tetragonal Ni7Zn2Te in P4/nmm, tetragonal; DFT (PBE); crystallographic density Dx: 8.06 g cm⁻³; ΔE vs. competing phases: -1 meV/atom; cohesive energy (E_coh): 3.94 eV atom⁻¹; N(EF): 1.09 per eV per atom
tetragonal BaPtC2 in P4/nmm, tetragonal; r²SCAN+rVV10; volume per atom: 22.1 Å³ per atom
tetragonal MnF4 (manganese tetrafluoride) in I41md, tetragonal; r²SCAN+U; spin polarisation of the current along its most favourable direction: 0.0 %; maximum altermagnetic spin splitting: 0.00 eV; average altermagnetic spin splitting: 0.000 eV; E(lowest non-altermagnetic order) − E(lowest altermagnetic order): -6.5 meV per magnetic atom
cubic SnRu2S4 in Fd-3m, cubic; DFT (PBE); crystallographic density Dx: 5.40 g cm⁻³; ΔE vs. competing phases: 180 meV/atom; cohesive energy (E_coh): 4.46 eV atom⁻¹; N(EF): 0.43 per eV per atom
Ba4Lu2Ti2O11 in Fmm2; HSE06 hybrid DFT; calculated band gap: 4.43 eV
trigonal CaMnIrO6 in P312, trigonal, transition: Néel; PBE force theorem, Monte Carlo; AFM transition temperature T_N from force-theorem Jij: 231 K
BaCuAs in P63/mmc; r²SCAN+rVV10; E_f: -0.91 eV atom⁻¹
rhombohedral CeNiAl4Ge2 in R-3m, rhombohedral; r2SCAN meta-GGA; E_f: -0.55 eV atom⁻¹